First-principles data

formula & symmetry & functional & result \\
\hline
yttrium platinum bromide Y$_7$PtBr$_{12}$ & R-3 & r2SCAN+rVV10 shifted to the HSE06 gap & ordinary refractive index at 589 nm 2.87; refractive index along the c axis at 589 nm 1.79 \\
MnIn$_2$Se$_2$S$_2$ & R3m & r2SCAN+rVV10 & C$_{11}$ 87.1 GPa; C$_{12}$ 48.6 GPa; C$_{13}$ 42.9 GPa; C$_{33}$ 50.5 GPa; C$_{44}$ 13.9 GPa; C$_{14}$ -5.2 GPa \\
Sc$_4$PSe$_3$ & Cmmm & r²SCAN & reflectivity at 450 nm 21 %; reflectivity at 550 nm 18 %; reflectivity at 633 nm 28 %; reflectivity at 650 nm 32 % \\
columbite manganese niobate & - & HSE06 & magnitude of the largest Mn magnetic moment within atomic spheres 4.23 μB \\